Computed values

At the PET-OMat-S (machine-learned potential) level, tetragonal Ni4Si [I4/m] shows a volume of 11 Å³/atom.

According to DFT-PBEsol, tetragonal CoOsSn4 [I422] has a volume of 19 Å³/atom.

According to DFT-PBEsol, hexagonal CInV2 [P63/mmc] has a volume of 13 Å³/atom.

According to PET-MAD-S 1.6 (machine-learned potential), tetragonal CaNa2Sb2Sr [P-4m2] ((1,1) superlattice) has a volume of 35 Å³/atom.

According to SevenNet-l3i5 (machine-learned potential), Ti2TaMoCu2 [P21/m] (2 + 2 superlattice) has a volume of 15 Å³/atom.

According to DFT-HSE06, La2NiPtGe4 [C2/m] (2 + 2 superlattice) has a volume of 20 Å³/atom.

At the PET-OMat-S (machine-learned potential) level, orthorhombic CoRu2Sc3 [Cmmm] shows a volume of 16 Å³/atom.

According to PET-MAD-S 1.6 (machine-learned potential), trigonal Ag4AuPt [P-3m1] ((4,4) superlattice) has a volume of 17 Å³/atom.